With rMS-RPBEl, we obtain for Cr1 Ir2 Pd1 (space group R-3m) a density of states within about 0.2 eV of the Fermi level of 0.852 states/eV per atom and a mean Fermi velocity of 4.953 10⁵ m/s.